GeN$_2$Zn (space group P$\bar{6}$m2), P = 8 GPa; r2SCAN+D3(BJ); calculated bandgap 0.00 eV; vs experiment: GeN2Zn (Pna21) at ambient pressure: band gap = 3.4 eV (photoluminescence)
AlAsBSb (space group P3m1); PBEsol (remark: without LO-TO splitting); highest optical phonon frequency at Γ 543 cm-1
GaInSb$_2$ (space group P3m1); PBE; K$_0$ 40 GPa
BN (space group P63/mmc), started as NiAs type; LDA (remark: doubtful: it includes the strain energy of another functional's geometry); energy per atom referenced to the Fmm2 structure 1675 meV per atom
BaPdO2 (space group P4/mmm); LDA; average volume per atom 15.1 A^3/atom
InGaN2 (space group P3m1), -3% biaxial strain in the (11-20) plane; PBE (remark: doubtful: the gap is so narrow that the bands may be inverted); hole effective mass (harmonic mean over directions) 0.146 m_e
CoMoW$_2$ (space group Fm$\bar{3}$m), -0.8% [111] uniaxial strain; PBEsol; average volume per atom 14.3 A^3/atom
HfO$_6$RuSr$_2$ (space group P4/mmm); SevenNet-0 (machine-learned potential); elastic tensor component C$_{44}$ 59.56 GPa
SSe$_3$W$_2$, freestanding sheet, uniaxially strained by +2% along a shortest lattice vector; HSE06@PBE; calculated E$_g$ (direct) 1.973 eV
B$_2$NP (space group P$\bar{3}$m1); LDA; average volume per atom 10.5 A^3/atom
MoS$_6$W$_2$ (space group P3m1), -3% equibiaxial strain in (0001); r2SCAN+D3(BJ); softest optical mode frequency at q = 0 (negative if unstable) 21.36 cm-1
PdSi$_2$Ti (space group P2$_1$/m), +1.2% equibiaxial strain in (100); TPSS; calculated bandgap 0.00 eV
GeSi (space group Cm); GFN1-xTB (tight binding); average volume per atom 23.2 A^3/atom
BiCl$_6$NaRb$_2$ (space group P4/mmm), in the unit cell of Rb$_2$AgBiCl$_6$; PBE; mean distance to the closest neighbouring atom 2.837 Å; Na-site bond length averaged over the 6 nearest neighbours 2.824 Å
Fe$_2$Mn$_5$O$_{12}$Sb (space group Cm); r2SCAN; maximum atom-resolved spin moment 4.080 μ_B
Hf$_2$YZr (space group P$\bar{6}$m2), P = 1 GPa; LAK; density of states N(E) averaged over approximately E$_F$ ± 0.2 eV 0.793 states/eV per atom; average Fermi velocity 3.137 10⁵ m/s
MgCdSn2O6 (space group R3); SevenNet-l3i5+D3(BJ) (machine-learned potential); elastic tensor component C$_{44}$ 47.63 GPa; Hill-averaged Poisson ratio 0.317; longitudinal wave velocity of the polycrystalline aggregate 5.848 km/s; shear sound speed (polycrystalline) 3.030 km/s; Debye temperature from elastic constants 437.3 K
Ca2 F6 K1 Rb1 (space group Fm-3m, no. 225); PBE (remark: doubtful); hole effective mass (harmonic mean over directions) 3.796 m_e
C$_5$HfWZr$_3$ (space group R3m), +1.5% [11$\bar{2}$0] uniaxial strain; PBEsol; cell parameter a 3.245 Å; cell length c 39.60 Å; mass density 9.518 g/cm³; mean distance to the closest neighbouring atom 2.270 Å; minimum distance from Hf to its nearest neighbors 2.280 Å; longest Hf–neighbour distance in the first coordination sphere 2.320 Å
chalcopyrite MgN$_2$Si, P = 7.5 GPa; LDA; calculated bandgap 3.39 eV; vs experiment: MgN2Si (Pna21) at ambient pressure: band gap = 5.6 eV (X-ray emission and absorption)
Hf₃ReS₈ (space group #25); PBE+D3(BJ); formation energy -1.24 eV/atom
O$_2$Ta (space group I4$_1$/amd); PBEsol; density of states N(E) averaged over approximately E$_F$ ± 0.2 eV 0.224 states/eV per atom
Sr₂Cu₂SiGe (space group Pmm2), under biaxial strain of -2% in the (001) plane; PBEsol; cell parameter a 4.028 Å; length of lattice vector b 4.515 Å; cell length c 7.257 Å; mass density 5.071 g/cm³; mean distance to the closest neighbouring atom 2.650 Å; minimum distance from Sr to its nearest neighbors 3.231 Å
Al$_5$As$_3$P$_2$ (space group R3m), in the unit cell of Ga$_5$P$_2$As$_3$; PBEsol; hole effective mass (harmonic mean over directions) 0.310 m_e
Sr3PbF8 (space group Cmmm); PW91 (remark: doubtful: it includes the strain energy of another functional's geometry); formation energy -3.57 eV/atom
C40 CrSi2 (space group P6222); RPBE; calculated bandgap 0.38 eV; vs experiment: band gap = 0.35 eV (C40, thermal gap, resistivity and Hall effect)
SSeW (space group P$\bar{6}$m2), -2.4% equibiaxial strain in (0001); GFN1-xTB (tight binding); average volume per atom 17.2 A^3/atom
Hf$_4$N$_5$Zr (space group I4/m), +1.6% equibiaxial strain in (001); PET-OMAD-S (machine-learned potential); energy relative to the unstrained structure 11.15 meV per atom; mean in-plane stress (negative in compression) 9.296 GPa
half-Heusler MnPdSb (space group F$\bar{4}$3m); PBEsol; softest optical mode frequency at q = 0 (negative if unstable) 159.7 cm-1
InN$_6$Sc$_5$ (space group P2/m), +1.6% equibiaxial strain in (001); PBEsol; cell parameter a 5.596 Å; length of lattice vector b 3.237 Å; cell length c 7.719 Å; mass density 5.031 g/cm³; mean distance to the closest neighbouring atom 2.241 Å; minimum distance from N to its nearest neighbors 2.206 Å
K4PbTe3 (space group I4/mcm), on the lattice of Tl4PbTe3; PBEsol; hole effective mass (harmonic mean over directions) 0.149 m_e
GeO$_6$Si$_2$ (space group C222), -2% [100] uniaxial strain; PBEsol; average volume per atom 14.6 A^3/atom